Formula & Symmetry & Functional & Volume [Å³/atom] \\
\hline
LiMoC₂ & R3̄m & DFT (PBEsol) & 10 \\
Cd2SSe & R-3m & PET-MAD-S 1.6 (machine-learned potential) & 22 \\
Cs₂In₂Br₃F₃ & R3m & DFT-LDA & 26 \\
GaAlAsSb & R3m & PET-MAD-S 1.6 (machine-learned potential) & 26 \\